Computed values

crystal & space group & system & theory & remark & result \\
\hline
CaCd4Te5 & I-4m2 & - & r²SCAN+rVV10, harmonic & - & lowest zone-centre optical mode frequency calculated with r2SCAN (negative if imaginary) 18 1/cm; ω_max(Γ) (r2SCAN, no LO-TO splitting) 230 1/cm; lowest r2SCAN phonon frequency at zone-boundary points q = G/2 (negative if imaginary) 4 1/cm; maximum phonon frequency (r2SCAN) 243 1/cm \\
Cs-Na-Hg compound CsNa6Hg4 & P4/mmm, #123 & - & r2SCAN & - & width of the transparency window above the lowest plasmon 0.00 eV; energy width of the hyperbolic regime 0.00 eV; chroma 30; lightness L* 86; a* (redness/greenness) -11; b* (yellowness/blueness) 27 \\
lithium strontium copper phosphide (Li2SrCu2P2) & R-3m, #166 & - & r2SCAN & - & highest Γ-point phonon frequency without LO–TO splitting 392 1/cm; min. optical phonon freq. 91 1/cm; ν(Sr) for oscillation in unison with its own images 114.1 1/cm \\
Ti-Mn-Rh compound Ti4Mn3Rh & Pmmm, #47 & - & r2SCAN & - & largest local moment 1.55 μB; μ0M 0.16 T; absolute value of the spin polarization at EF 72 % \\
mercury cadmium oxide (HgCd2O3) & R-3m, #166 & - & r2SCAN & - & calculated electronic band gap 0.43 eV \\
Ruddlesden-Popper Ba2ZrO4 & I4/mmm, #139 & wavelength: 193, thickness: 2000, diameter: 50, bias: 3, gap: HSE06, bands: semilocal, electron mobility: 16 & AMSET (on r²SCAN's bands) & with an input set by hand & μh (photodiode) 4.8 cm² V⁻¹ s⁻¹ \\
calcium cadmium phosphide (Ca2CdP2) & Cmc2_1, #36 & (011) surface plane & r2SCAN & may be polar & γ_surf 0.88 J/m² \\
magnesium mercury cadmium selenide (MgHg2CdSe4) & I-42m, #121 & - & DD-r²SCANH with spin-orbit coupling & - & minimum direct energy gap less the fundamental gap with the dielectric-dependent hybrid DD-r²SCANH 0.00 eV \\
spinel ZnCo2O4 & - & temperature: 300 & Boltzmann equation in r²SCAN & - & average lattice thermal conductivity at 300 K (r2SCAN) 57.78 W/(m·K); 300 K lattice thermal conductivity (LTC) in the lowest-κ direction from r2SCAN Boltzmann transport calculations 57.78 W/(m·K); r2SCAN Boltzmann-transport lattice thermal conductivity anisotropy (highest/lowest direction) at 300 K 1.00; average phonon linewidth-to-frequency ratio at 300 K from the Boltzmann transport equation with r2SCAN 0.32 %; r2SCAN BTE coherent share of κ_lat at 300 K 1.17 % \\
rubidium cadmium phosphide (RbCd4P3) & R-3m, #166 & (10-11) surface plane & r²SCAN+rVV10 & - & γ_surf 0.60 J/m² \\
In4AsP3 & Amm2, #38 & - & an independent-particle absorption spectrum (r²SCAN+rVV10, shifted to HSE06's gap) & - & calculated absorption onset offset E_onset − Eg 0.07 eV \\
WZ GaAs & - & - & HSE06 & - & total magnetic moment per atom 0.00 μ_B/atom \\